Simulation summary

- As DB (neighbors: 2 Ga, 1 In) with H added, close to the interface between Al2O3 and In0.5Ga0.5As(110), 1.0 Å into the In0.5Ga0.5As from interface 2, the lower (110) face of In0.5Ga0.5As against Al2O3: r²SCAN (remark: one site in one model; a lower structure may be missing; not checked against measurements) E_pass (vs. H2 molecules, EF at In0.5Ga0.5As midgap, exothermic if negative) 0.17 eV
- peroxo species hosting self-trapped holes (charge state +2) in the amorphous phase of InGaZnO4, on atoms within a few Å of an O site at the top of the valence band, originally bonded to Ga at 1.87 Å, Zn at 1.94 Å, Zn at 2.07 Å: r²SCAN (remark: a learned potential made the glass; not checked against measurements, and a related check on crystals missed; a single hole may be bound too weakly; one site in one model; the holes would rather be in the valence band) correlation energy U -0.14 eV
- an isolated pair of neutral Xe and Ba atoms, lowest electronic state found, head-on collision, by centre-of-mass energy: scalar-relativistic LDA (remark: not checked against measurements) closest-approach distance at 1000 eV 0.752 Å, closest-approach distance at 3000 eV 0.538 Å
- strontium-doped wurtzite ZnO (33.3% of cation sites), stress-free, one quasi-random Zn32Sr16O48 cell: r2SCAN+rVV10 mean BEC of Zn perpendicular to c 2.03 e, mean Z*33 of Zn (3 ∥ c) 2.03 e, mean BEC of Sr perpendicular to c 2.37 e, mean Z*33 of Sr (3 ∥ c) 2.44 e, mean BEC of O perpendicular to c -2.15 e, mean Z*33 of O (3 ∥ c) -2.16 e
- CH2CCH adsorbed on Ni/Si-terminated NiSi(010) (axes b < a < c): rev-vdW-DF2 (remark: this method missed its lab check) formation energy with CH4(g) and H2(g) as reference states 2.53 eV
- hexagonal La2O3, oxygen divacancy (VO–VO), charge -2, spin 1, on the O site with 6 La at a mean 2.73 Å and the O site with 4 La at a mean 2.39 Å, about Cs symmetry, nucleus: La with 7 O at 2.35 to 2.80 Å, 5.36 Å from the atom with the most spin, mean of 2 alike: PBEsol on HSE06 geometries (remark: hardly checked against measurements for such a metal; the orbital term is left out, and may be large; the isotropic part lacks core polarization) isotropic HFCC for lanthanum-139 -5.34 MHz, ¹³⁹La dipolar hyperfine term A_dip (A∥ = A_iso + 2A_dip) 0.98 MHz
- a parallel bilayer of BN in Ab Ab stacking, under a vertical pressure of 2 GPa, sites lettered from the bottom, anions in capitals: LDA (remark: not checked against measurements) energy (enthalpy) relative to Ab Bc stacking 47.71 meV per unit cell, interlayer spacing d (between the facing atomic planes) 3.361 Å
- amorphous In-Ga-Zn oxide (In:Ga:Zn = 1:3:6), O atom (neighbours Zn at 1.91 Å (which has 3 O), Ga at 1.93 Å (4 O), Zn at 1.99 Å (4 O), Zn at 2.17 Å (4 O); 2.67 Å from the defect) at an O vacancy (charge 0; the missing O was bonded to 1 Ga and 3 Zn; nearest metals Zn at 1.5 Å, Ga at 1.5 Å, Zn at 2.0 Å, Zn at 2.3 Å and Zn at 3.4 Å): LAK with a full core hole on r2SCAN geometries (remark: such values missed their lab check; a learned potential made the glass) defect-induced shift of the same atom's O K-edge onset -0.22 eV, shift in the center of gravity of the O K-edge absorption relative to the same atom without the defect -0.11 eV
- a-Si3N4 with 4.3 NH2/nm² and 4.3 NH/nm², (tert-butylimido)tris(dimethylamido)tantalum adsorbed, 1.16 nm² cell: ωB97M-V//r2SCAN+rVV10 (remark: not checked against measurements; crowded by its periodic images; one patch of a glass that a learned potential made; the slab has a lower form) E_ads of the molecule (negative = bound) -1.27 eV
- the asymmetric 43° grain boundary (-6 4 2 11)/(3 -2 -1 -1) in hcp Ru: r²SCAN largest Voronoi-vertex distance to the nearest nucleus 2.16 Å
- pristine Ir(111), C atom (in C10H8Ru; bonded to H, 2 C and Ru; C-C 1.42 to 1.43 Å, C-Ru 2.18 Å; one of 4 alike) of reacted RuCp2 (split into C10H8Ru (on Ir) and 2 × H (on Ir)), coverage 0.98 per nm²: PBEsol ΔSCF on r2SCAN+rVV10 geometries (remark: not checked against measurements; other products may be lower; a charge-transfer final state, so the main line may lie higher) ΔBE(C 1s) vs. C bonded to H, 2 C and Ru in RuCp2(g) after adding Φ of the adsorbate-free surface 0.62 eV
- H-covered Si(110), reaction GeH4(g) + H* → GeH3* + H2(g) (exchange with a surface group; the molecule's Ge atom gives one of its own H atoms to the leaving group, and takes the surface's) at a surface Si atom, 1.25 nm² cell: transition-state theory on rev-vdW-DF2//r2SCAN+rVV10 (remark: not checked against measurements) log10 of the rate in s⁻¹ per unoccupied site for gas-phase reactant at 1 Torr crossing the barrier at 400 °C -8.1, log10 of the rate in s⁻¹ per unoccupied site for gas-phase reactant at 1 Torr crossing the barrier at 600 °C -4.9, log10 of the rate in s⁻¹ per unoccupied site for gas-phase reactant at 1 Torr crossing the barrier at 800 °C -2.9, log10 of the rate in s⁻¹ per unoccupied site for gas-phase reactant at 1 Torr crossing the barrier at 1000 °C -1.5
- wurtzite AlN alloyed with Sc at 33.3% of cation sites, with Sc filling contiguous (0001) planes in turn, stress-free, Al32Sc16N48 cell, uniform polarization reversal through the layered hexagonal structure: PBEsol (remark: not checked against measurements) transition-state energy for polarization switching, relative to the initial polar state 69.5 meV per formula unit, energy difference between the reversed and initial states at fixed dopant positions -5.6 meV per formula unit
- Cl adatom on Si-terminated Mo5Si3(110): detailed balance with unit sticking on optB88-vdW//rev-vdW-DF2 (remark: the same calculation in rev-vdW-DF2 missed its lab check on binding energies) desorption rate constant at 200 °C, log10(k/s⁻¹) -26.3, desorption rate constant at 300 °C, log10(k/s⁻¹) -19.2, desorption rate constant at 400 °C, log10(k/s⁻¹) -14.2
- gaseous InMe2(hfac), name: (hexafluoroacetylacetonato)dimethylindium: ωB97X-D3(BJ) indium–carbon distance (centre to ligand) 2.117 Å, indium–oxygen distance (centre to ligand) 2.209 Å, C–In–C valence angle 146 °, narrowest C–In–O angle 102 °, largest ∠C–In–O 103 °, O–In–O valence angle 83 °
- gas-phase dissociative ionization e⁻ + SnCl2(NCMe) → SnCl2⁺ + MeCN + 2 e⁻, NCMe: acetonitrile: ωB97M-V//ωB97X-D3(BJ) (remark: not checked against measurements) thermochemical threshold at 0 K 10.57 eV